{"compound": "gaseous SiOF(OH)", "system": "name: fluoro(hydroxo)oxosilicon", "method": "binary-encounter-Bethe (BEB) theory on G0W0 levels//ωB97X-D3(BJ)", "remark": "not checked against measurements", "⟨σ_ion v⟩ for Maxwellian electrons at kT_e = 2 eV [m³/s]": 6.4e-17, "⟨σ_ion v⟩ for Maxwellian electrons at kT_e = 3 eV [m³/s]": 7.1e-16, "⟨σ_ion v⟩ for Maxwellian electrons at kT_e = 5 eV [m³/s]": 5.9e-15, "⟨σ_ion v⟩ for Maxwellian electrons at kT_e = 10 eV [m³/s]": 3.8e-14}
{"compound": "gaseous SiH(CF3)", "system": "name: hydrido(trifluoromethyl)silicon", "method": "binary-encounter-Bethe (BEB) theory on G0W0 levels//ωB97X-D3(BJ)", "remark": "not checked against measurements", "⟨σ_ion v⟩ for Maxwellian electrons at kT_e = 2 eV [m³/s]": 1.5e-16, "⟨σ_ion v⟩ for Maxwellian electrons at kT_e = 3 eV [m³/s]": 1.3e-15, "⟨σ_ion v⟩ for Maxwellian electrons at kT_e = 5 eV [m³/s]": 8.7e-15, "⟨σ_ion v⟩ for Maxwellian electrons at kT_e = 10 eV [m³/s]": 5e-14}
{"compound": "gaseous AsH2Et", "system": "name: ethylarsine", "method": "binary-encounter-Bethe (BEB) theory on G0W0 levels//ωB97X-D3(BJ)", "remark": "not checked against measurements", "⟨σ_ion v⟩ for Maxwellian electrons at kT_e = 2 eV [m³/s]": 3.3e-16, "⟨σ_ion v⟩ for Maxwellian electrons at kT_e = 3 eV [m³/s]": 2.6e-15, "⟨σ_ion v⟩ for Maxwellian electrons at kT_e = 5 eV [m³/s]": 1.7e-14, "⟨σ_ion v⟩ for Maxwellian electrons at kT_e = 10 eV [m³/s]": 8.4e-14}
{"compound": "gaseous TiCl3", "system": "name: titanium trichloride", "method": "binary-encounter-Bethe (BEB) theory on Hartree-Fock orbitals with an ωB97M-V threshold", "remark": "not checked against measurements", "⟨σ_ion v⟩ for Maxwellian electrons at kT_e = 2 eV [m³/s]": 1.7e-16, "⟨σ_ion v⟩ for Maxwellian electrons at kT_e = 3 eV [m³/s]": 1.8e-15, "⟨σ_ion v⟩ for Maxwellian electrons at kT_e = 5 eV [m³/s]": 1.4e-14}
{"compound": "gaseous TiCl4(OMe2)", "system": "name: tetrachloro(dimethyl ether)titanium", "method": "binary-encounter-Bethe (BEB) theory on G0W0 levels//ωB97X-D3(BJ)", "remark": "not checked against measurements", "⟨σ_ion v⟩ for Maxwellian electrons at kT_e = 2 eV [m³/s]": 4.4e-16, "⟨σ_ion v⟩ for Maxwellian electrons at kT_e = 3 eV [m³/s]": 4.3e-15, "⟨σ_ion v⟩ for Maxwellian electrons at kT_e = 5 eV [m³/s]": 3.1e-14, "⟨σ_ion v⟩ for Maxwellian electrons at kT_e = 10 eV [m³/s]": 1.7e-13}
{"compound": "gaseous AlCl3(CO)", "system": "name: carbonyltrichloroaluminium", "method": "binary-encounter-Bethe (BEB) theory on G0W0 levels//ωB97X-D3(BJ)", "remark": "not checked against measurements", "⟨σ_ion v⟩ for Maxwellian electrons at kT_e = 2 eV [m³/s]": 2.3e-16, "⟨σ_ion v⟩ for Maxwellian electrons at kT_e = 3 eV [m³/s]": 2.4e-15, "⟨σ_ion v⟩ for Maxwellian electrons at kT_e = 5 eV [m³/s]": 1.8e-14, "⟨σ_ion v⟩ for Maxwellian electrons at kT_e = 10 eV [m³/s]": 1e-13}
{"compound": "gaseous Nb(SH)4", "system": "name: tetrakis(sulfanyl)niobium", "method": "binary-encounter-Bethe (BEB) theory on G0W0 levels//ωB97X-D3(BJ)", "remark": "not checked against measurements", "⟨σ_ion v⟩ for Maxwellian electrons at kT_e = 2 eV [m³/s]": 1e-15, "⟨σ_ion v⟩ for Maxwellian electrons at kT_e = 3 eV [m³/s]": 7.3e-15, "⟨σ_ion v⟩ for Maxwellian electrons at kT_e = 5 eV [m³/s]": 4.2e-14, "⟨σ_ion v⟩ for Maxwellian electrons at kT_e = 10 eV [m³/s]": 1.9e-13}
{"compound": "gaseous WOCl4(NHMe2)", "system": "name: tetrachloro(dimethylamine)oxotungsten", "method": "binary-encounter-Bethe (BEB) theory on G0W0 levels//ωB97X-D3(BJ)", "remark": "not checked against measurements", "⟨σ_ion v⟩ for Maxwellian electrons at kT_e = 2 eV [m³/s]": 4.9e-16, "⟨σ_ion v⟩ for Maxwellian electrons at kT_e = 3 eV [m³/s]": 4.8e-15, "⟨σ_ion v⟩ for Maxwellian electrons at kT_e = 5 eV [m³/s]": 3.5e-14, "⟨σ_ion v⟩ for Maxwellian electrons at kT_e = 10 eV [m³/s]": 1.9e-13}